Simulation summary

When chemical (antisite) disorder in Al3V (I4/mmm, No. 139) (D0₂₂, long-range order parameter S = 0.75 (S = 1 fully ordered, S = 0 random), ferromagnetic starting moments) is calculated with GGA-PBEsol, the smallest nearest-neighbour separation between vanadium atoms is 2.44 angstrom, the minimum interatomic distance r_min for V-Al pairs is 2.57 angstrom and the smallest nearest-neighbour separation between aluminum atoms is 2.59 angstrom.